* α-cristobalite SiO2(101) with 4.9 single silanols per nm², Cl atom (in Cl3V; bonded to V) of the adsorbed product of the step O-H* + VCl4 → O-VCl3* + HCl, coverage 0.61 per nm²: r²SCAN ΔSCF on r²SCAN+rVV10 geometries (remark: not checked against measurements; the product may have lower forms) ΔBE(Cl 2p3/2) vs. Cl bonded to H in HCl(g) -3.22 eV, initial-state term of ΔE_B(Cl 2p3/2) relative to Cl attached to H in HCl gas -0.74 eV, core-hole screening part of the Cl 2p3/2 CLS relative to Cl bonded to H in an isolated HCl molecule -2.48 eV
* amorphous InGaZnO4 with 6.9 OH per nm², Cl atom (in Cl2Si; bonded to Si; one of 2 alike) of the adsorbed product of the step O-H* + O-SiCl3* → (O)2SiCl2* + HCl (earlier: SiCl4 binds at O-H and loses Cl as HCl), coverage 0.86 per nm²: PBEsol ΔSCF on r²SCAN+rVV10 geometries (remark: not checked against measurements; one small patch, and a learned potential made the glass; the surface is metastable, as it has a lower form; the product may have lower forms) ΔBE(Cl 2p3/2) vs. Cl bonded to Si in SiCl4(g) -1.93 eV
* Si(100)-(2×1) slab with one OH at the same end of every dimer in a row and one H at the opposite end, Cl atom (bonded to Si of the surface) of reacted PCl3 (split into Cl2P (on Si) and Cl (on Si)), coverage 0.85 × 10¹⁴ cm⁻²: PBEsol ΔSCF on r²SCAN+rVV10 geometries (remark: not checked against measurements; the surface is metastable, as it has a lower form; other products may be lower) ΔBE(Cl 2p3/2) vs. Cl bonded to P in PCl3(g) -2.55 eV
* hydroxylated monoclinic HfO2(-111) surface (2.3 terminal OH/nm², 2.3 bridging OH/nm²), Cl atom (bonded to Hf of the surface; accepting an H bond from O) of reacted SiMe2Cl2 (split into C2H6ClSi (on Hf and O) and Cl (on Hf)), coverage 0.76 × 10¹⁴ cm⁻²: PBEsol ΔSCF on r²SCAN+rVV10 geometries (remark: not checked against measurements; other products may be lower) core-level Cl 2p3/2 binding-energy shift (relative to Cl bonded to Si in gaseous SiMe2Cl2) -2.83 eV
* pristine Pd(111), Cl atom (bonded to 3 Pd of the surface) of reacted ClF3 (split into Cl (on Pd) and 3 × F (on Pd)), coverage 0.95 × 10¹⁴ cm⁻²: RPBE ΔSCF on r²SCAN+rVV10 geometries (remark: not checked against measurements; other products may be lower) E_B(Cl 2p3/2) + Φ(adsorbate-free surface) − E_B(Cl 2p3/2 of Cl bonded to 3 F in gas-phase ClF3) -9.31 eV
* bare TiN(100) surface, Cl atom (bonded to Hf, and to Ti of the surface; one of 2 alike) of intact adsorbed HfCp2Cl2, coverage 0.86 × 10¹⁴ cm⁻²: PBEsol ΔSCF on r²SCAN+rVV10 geometries (remark: not checked against measurements) core-level Cl 2p3/2 binding-energy shift (relative to Cl bonded to Hf in gaseous HfCp2Cl2, after adding the adsorbate-free surface's work function) -1.90 eV
* pristine Pt(111), Cl atom (bonded to 3 Pt of the surface) of the adsorbed product of the step BCl3 → BCl2* + Cl*, coverage 0.94 × 10¹⁴ cm⁻²: r²SCAN ΔSCF on r²SCAN+rVV10 geometries (remark: not checked against measurements; the program warned about the relaxation's electronic state; the product may have lower forms) Cl 2p3/2 binding energy shift relative to Cl bonded to B in gas-phase BCl3 (work function of the adsorbate-free surface added) -2.65 eV, Cl 2p3/2 BE shift, initial-state part (adsorbate-free surface WF added, reference: Cl bonded to B in gas-phase BCl3) 1.30 eV, Cl 2p3/2 BE shift due to final-state effects, referenced to Cl bound to B in BCl3 vapor (WF of the adsorbate-free surface added to the BE) -3.95 eV
* pristine Co(0001), Cl atom (bonded to 3 Co of the surface; one of 2 alike) of reacted AlMeCl2 (split into CH3Al (on Co) and 2 × Cl (on Co)), coverage 1.19 × 10¹⁴ cm⁻²: PBEsol ΔSCF on r²SCAN+rVV10 geometries (remark: not checked against measurements; other products may be lower) core-level Cl 2p3/2 binding-energy shift (relative to Cl bonded to Al in gaseous AlMeCl2, after adding the adsorbate-free surface's work function) -2.03 eV
* bare (010) face of beta-Ga2O3, Cl atom (in Cl2HSi; bonded to Si) of reacted SiHCl3 (split into Cl2HSi (on Ga and O) and Cl (on Ga)), coverage 0.73 × 10¹⁴ cm⁻²: PBEsol ΔSCF on r²SCAN+rVV10 geometries (remark: not checked against measurements; the surface is metastable, as it has a lower form; other products may be lower) ΔBE(Cl 2p3/2) vs. Cl bonded to Si in SiHCl3(g) -0.26 eV
* Mo(110) slab with a p(2×1) array of O adatoms in threefold-coordinated hollows (½ monolayer), Cl atom (in Cl4Ta; bonded to Ta; one of 2 alike) of reacted TaCl5 (split into Cl4Ta (on Mo and O) and Cl (on Mo)), coverage 0.89 × 10¹⁴ cm⁻²: r²SCAN ΔSCF on r²SCAN+rVV10 geometries (remark: not checked against measurements; other products may be lower) ΔE_B(Cl 2p3/2) + Φ(adsorbate-free surface), relative to the average over 5 Cl bonded to Ta in gaseous TaCl5 -2.47 eV, initial-state part of the Cl 2p3/2 shift (relative to Cl bonded to Ta in gaseous TaCl5, a mean over 5 such atoms, after adding the adsorbate-free surface's work function) -0.63 eV, final-state (screening) part of the Cl 2p3/2 shift (relative to Cl bonded to Ta in gaseous TaCl5, a mean over 5 such atoms, after adding the adsorbate-free surface's work function) -1.84 eV
* Ge(100)-(2×1) slab with one OH at the same end of every dimer in a row and one H at the opposite end, Cl atom (bonded to Ge of the surface; accepting an H bond from O) of reacted Cl2 (split into Cl (on Ge) and Cl (with no bond to the surface)), coverage 0.78 × 10¹⁴ cm⁻²: HSE06 ΔSCF on r²SCAN+rVV10 geometries (remark: not checked against measurements; other products may be lower) BE(Cl 2p3/2) − BE(Cl 2p3/2, Cl bonded to Cl in Cl2 gas) -4.51 eV
* β-Si3N4(10-10) surface with 4.5 NH2 and 4.5 NH groups per nm², Cl atom (bonded to Si; one of 2 alike) of intact adsorbed SiH2Cl2, coverage 0.76 × 10¹⁴ cm⁻²: r²SCAN ΔSCF on r²SCAN+rVV10 geometries (remark: not checked against measurements) ΔBE(Cl 2p3/2) vs. Cl bonded to Si in SiH2Cl2(g) -4.26 eV, initial-state term of ΔE_B(Cl 2p3/2) relative to Cl attached to Si in SiH2Cl2 gas -2.81 eV, core-hole screening part of the Cl 2p3/2 CLS relative to Cl bonded to Si in an isolated SiH2Cl2 molecule -1.45 eV
* AlN(10-10) fully covered with Al-NH2 and N-H groups (one NH2 per top Al, one H per top N), Cl atom (bonded to Si; one of 2 alike) of intact adsorbed SiCl4, coverage 1.08 × 10¹⁴ cm⁻²: r²SCAN ΔSCF on r²SCAN+rVV10 geometries (remark: not checked against measurements) ΔBE(Cl 2p3/2) vs. Cl bonded to Si in SiCl4(g) -4.59 eV, initial-state term of ΔE_B(Cl 2p3/2) relative to Cl attached to Si in SiCl4 gas -3.36 eV, core-hole screening part of the Cl 2p3/2 CLS relative to Cl bonded to Si in an isolated SiCl4 molecule -1.23 eV
* (0001)-oriented wurtzite-phase ZnO, surface-hydroxylated to 5.6 bridging OH groups/nm², Cl atom (in Cl4Ta; bonded to Ta; Cl-Ta 2.42 Å) of reacted TaCl5 (split into Cl4Ta (on O and Zn) and Cl (on Zn)), coverage 0.92 × 10¹⁴ cm⁻²: PBEsol ΔSCF on r²SCAN+rVV10 geometries (remark: not checked against measurements; the slab has an unscreened polarization field; other products may be lower) Cl 2p3/2 binding energy shift with respect to the mean Cl bonded to Ta in the free TaCl5 molecule (5 atoms) -4.68 eV
* bare rutile TiO2(110), Cl atom (in Cl3Si; bonded to Si; Cl-Si 2.01 Å; one of 2 alike) of the adsorbed product of the step Si2Cl6 → SiCl3* + SiCl3* (SiCl3 = trichlorosilyl), coverage 0.87 per nm²: HSE06 ΔSCF on r²SCAN+rVV10 geometries (remark: not checked against measurements; the product may have lower forms) ΔBE(Cl 2p3/2) vs. Cl bonded to Si in Si2Cl6(g) -1.00 eV
* bare h-La2O3(0001), Cl atom (bonded to 2 La of the surface; accepting an H bond from O) of reacted HCl (split into Cl (on La) and H (on O)), coverage 0.83 × 10¹⁴ cm⁻²: PBEsol ΔSCF on r²SCAN+rVV10 geometries (remark: not checked against measurements; other products may be lower; a little less sure, as it converged slowly) ΔBE(Cl 2p3/2) vs. Cl bonded to H in HCl(g) -4.82 eV